{"compound": "monoclinic CsInF₄·2H₂O", "space_group": "#15", "method": "r²SCAN shifted to the HSE06 gap", "n∞": 1.46, "clamped-ion dielectric permittivity ε(∞)": 2.12, "refractive index at 589 nm": 1.47, "Δn(λ → ∞)": 0.019, "Δn(589 nm)": 0.019, "Abbe value": 83}
{"compound": "tetragonal Sr₂CeTa₂N₆", "space_group": "#139", "method": "DFT (r2SCAN)", "energy above the hull (EAH) [meV per atom]": 0.0, "cohesive energy Ec [eV per atom]": 6.28, "theoretical density [g/cc]": 7.71, "spin-orbit-corrected formation energy per atom [eV per atom]": -1.534}